Computed values

| Compound | Space group | Theory | Remark | Incompressibility [GPa] |
|---|---|---|---|---|
| Pt2Cr | Immm, No. 71 | SG4 | not the ground state; doubtful | 299 |
| Al3PtTi2 | R-3m, No. 166 | hybrid DFT (HSE06) | - | 152 |